DFT results

MEAM (force field) run on Mn2Fe5Co (No. 156) (remark: without LO-TO splitting) finished: highest optical phonon frequency at Γ = 274 cm⁻¹
PET-OMAD-S (machine-learned potential) run on CuSnSb (No. 216) (remark: without LO-TO splitting) finished: highest optical phonon frequency at Γ = 112 cm⁻¹
rigid-ion Morse (force field) run on BaCoO2 (No. 129) (remark: not the ground state; without LO-TO splitting) finished: highest optical phonon frequency at Γ = 598 cm⁻¹
rVV10 run on C16H8Br2As2O2 (No. 14) (remark: doubtful: the cells may differ in a second way, such as a distortion that only some of them made, so their differences needn't come from the stated change; without LO-TO splitting) finished: highest optical phonon frequency at Γ = 3454 cm⁻¹
PET-OMat-S (machine-learned potential) run on ZnTlGaSe2Te2 (No. 5) (remark: without LO-TO splitting) finished: highest optical phonon frequency at Γ = 225 cm⁻¹
WC run on Cd3SeTe2 (No. 139) (remark: without LO-TO splitting) finished: highest optical phonon frequency at Γ = 136 cm⁻¹
HSE06 run on YHgPb (No. 186) (remark: without LO-TO splitting) finished: highest optical phonon frequency at Γ = 157 cm⁻¹
PET-MAD-S 1.6 (machine-learned potential) run on Au2Cu3 (No. 139) (remark: without LO-TO splitting) finished: highest optical phonon frequency at Γ = 198 cm⁻¹